DFT results

A Zn atom (neighbours O at 1.92, 2.03 and 2.06 Å; H at 1.66 Å; nearest metal Ga at 2.94 Å; 1.66 Å from the defect) at an O vacancy holding one H (charge +1; as H on metal; the missing O was bonded to 1 Ga and 2 Zn; nearest metals Ga at 1.7 Å, Zn at 2.0 Å, Ga at 3.0 Å, Zn at 3.1 Å and Ga at 3.7 Å) in amorphous InGaZnO4 of low density (5.53 g/cm³) was studied in LAK ΔSCF on r2SCAN geometries (remark: not checked against measurements; a learned potential made the glass; without the cell's charged background, about 0.2 eV higher per unit of positive charge), where its Zn 2p binding energy relative to the average for zinc in the defect-free film equals 0.81 eV.